{"compound": "Mn₃FeRu₂Ni₃Ga₃", "space_group": "Imm2", "method": "SCAN+rVV10", "remark": "doubtful: it includes the strain energy of another functional's geometry", "excess enthalpy over a mechanical mixture of F-43m MnRuNiGa and F-43m MnFeNiGa [meV/atom]": -3.551}